Computed values

formula, space group, system, method, CBM depth below vacuum [eV]
lithium peroxide (001) surface, No. 62, 12.3 Å film, HSE06, 1.0